Calculated properties

Within hybrid DFT (HSE06), Ni5Co2Cu4 [Cm, No. 8] is found to have a calculated band gap of 0.00 eV.

Within hybrid DFT (HSE06), PtAu4Cu3 [Pmmm, No. 47] (at the lattice parameters of NiAu4Cu3) is found to have a calculated band gap of 0.00 eV.